- In dangling bond (backed by two As and one O) with added H near the interface of HfO2 on In-terminated InAs(001), 0.2 Å into the InAs from interface 1, the upper cation-terminated (001) face of InAs against HfO2: DFT (r2SCAN) (remark: one site in one model; a lower structure may be missing; not checked against measurements) binding energy (positive if bound) relative to interstitial H 7.1 Å into the InAs (Fermi level at the VBM of InAs) 0.20 eV, binding energy (positive if bound) relative to interstitial H 7.1 Å into the InAs (Fermi level at mid-gap of InAs) 0.20 eV, binding energy (positive if bound) relative to interstitial H 7.1 Å into the InAs (Fermi level at the CBM of InAs) 0.20 eV